1. Co diffusion along the Σ5 (310)[001] symmetric tilt grain boundary in bcc Nb: DFT-PBEsol (remark: the same calculation in r2SCAN missed its lab check) migration energy of the Co–vacancy pair on Nb sites along [001] 1.70 eV, migration energy of the Co–vacancy pair on Nb sites along [1-30] 1.70 eV